Computed values

Q: What does r2SCAN+U give for NiSnO6H6 [P21]?
A: The largest atomic moment is 1.73 μB, the magnetisation is 0.00 T and the lead of parallel spins over the best other order is -1 meV per magnetic atom.